First-principles data

- δ-aluminium oxyhydroxide (Pmn21, no. 31), absolute temperature 600 K: r²SCAN median MFP of heat-carrying phonons 8.1 nm, median vg of heat-carrying phonons 5.3 km/s, median lifetime of the phonons responsible for heat conduction 1.5 ps
- strontium phosphide (I-42d, no. 122), absolute temperature 300 K: r2SCAN+rVV10 median MFP of heat-carrying phonons 36 nm, median vg of heat-carrying phonons 2.3 km/s, median lifetime of the phonons responsible for heat conduction 13 ps
- Y2TeO6 (P21/c), at 300 K: r²SCAN median MFP of heat-carrying phonons 37 nm, median vg of heat-carrying phonons 3.0 km/s, median lifetime of the phonons responsible for heat conduction 9.8 ps
- distrontium cerate (Pbam, no. 55), absolute temperature 300 K: r²SCAN median MFP of heat-carrying phonons 35 nm, median vg of heat-carrying phonons 2.7 km/s, median lifetime of the phonons responsible for heat conduction 11 ps